Within r²SCAN, O-deficient site (V_O) with 2 H added, close to the a-HfO2/a-InGaZn4O7 interface (1.0 Å into the amorphous HfO2 from interface 1) (remark: one site in one model; the defect moves or rebonds away from this site; a lower structure may be missing; the passivant doesn't stay bonded at the defect; its depth differs with its charge; not checked against measurements) is found to have a binding energy (positive if bound) relative to 2 separate atoms of interstitial H 4.7 Å into the amorphous HfO2, Fermi level at the VBM of amorphous InGaZn4O7 of -2.01 eV, a binding energy of 2 H atoms relative to separate interstitials 4.7 Å into amorphous HfO2 (positive if bound), Fermi level in the middle of the amorphous InGaZn4O7 band gap of -2.01 eV and an Eb (positive = bound) vs. 2 isolated interstitial H atoms 4.7 Å into a-HfO2, EF at the CBM of a-InGaZn4O7 of -2.01 eV.